Simulation summary

We ran r²SCAN+rVV10 on a rearranged form of hydroxylated hexagonal La2O3(0001), with OH, after adsorbing 6.7 HF per nm² (1.20 nm² cell) (remark: a rebuilt layer, which a real surface needn't reach; from a provisional projection) and found that its mean ICOHP of the intact back bonds to La after the modification (lifted surface O bonded to 1 H of the added atoms) is -2.38 eV.